First-principles data

r2SCAN+rVV10 predicts that the reaction HfCl4 → HfCl3* + Cl* (dissociative adsorption) on bare Si(100), with buckled dimers (p(2×2)) (1.18 nm² cell) has a Hf–Si distance for the bond formed in the reaction, in the product of 2.65 Å and a Cl–Si distance for the bond formed in the reaction, in the product of 2.08 Å. r2SCAN+rVV10 gives the reaction Si-H* + HfCl4 → Si-HfCl3* + HCl on 4H-SiC(0001), with one H on each top Si atom (0.98 nm² cell) (remark: on the hexagonally stacked one of this polytype's two terraces) a Hf-Si distance of the bond formed in the reaction, in the product geometry of 2.88 Å.